At the HSE06 level, tetragonal CuFe₂MoPt₄ (P4/mmm, #123) ((001) plane strained biaxially by +1.5%) shows a theoretical band gap of 0.0 eV.